{"formula": "Ti(HCl)(NH₂)Cl(ads) → Ti(NH₂)Cl(ads) + HCl(ads) on mixed-terminated (N/Ti) TiN(100)", "xc": "rev-vdW-DF2", "remark": "freeing the products takes more than this barrier; a reactant or product has no intact minimum; further bonds break past the saddle", "Ti-Cl distance in the transition state (breaking bond) [Å]": 3.39, "magnitude of the transition state's imaginary frequency (rigid slab) [cm-1]": 29, "net Bader charge on the adsorbate in the transition state [e]": -0.10, "zero-point correction to the forward barrier [eV]": 0.00}
{"formula": "the reaction Ti(N(CH3)2)2Cl2* + AlH2* → Ti(N(CH3)2)2Cl* + AlH2Cl* on Al-terminated Al3Ti(110)", "xc": "rev-vdW-DF2", "Ti-Cl distance in the transition state (breaking bond) [Å]": 3.40, "Cl-Al distance in the transition state (forming bond) [Å]": 3.81, "magnitude of the transition state's imaginary frequency (rigid slab) [cm-1]": 85, "net Bader charge on the adsorbate in the transition state [e]": -2.49, "zero-point correction to the forward barrier [eV]": -0.02}
{"formula": "TiCl* dissociation to Ti* + Cl* over the Si-terminated C54-TiSi₂(111) slab", "xc": "rev-vdW-DF2", "Ti-Cl distance in the transition state (breaking bond) [Å]": 3.52, "magnitude of the transition state's imaginary frequency (rigid slab) [cm-1]": 105, "net Bader charge on the adsorbate in the transition state [e]": 0.35, "zero-point correction to the forward barrier [eV]": -0.01}
{"formula": "the reaction Al(C2H5)2* + Ti(CH3)Cl3* → Al(C2H5)2Cl* + Ti(CH3)Cl2* on Al-terminated γ-TiAl(110)", "xc": "rev-vdW-DF2", "remark": "a reactant or product has no intact minimum", "Ti-Cl distance in the transition state (breaking bond) [Å]": 3.38, "Al-Cl distance in the transition state (forming bond) [Å]": 2.68, "magnitude of the transition state's imaginary frequency (rigid slab) [cm-1]": 88, "net Bader charge on the adsorbate in the transition state [e]": -2.10}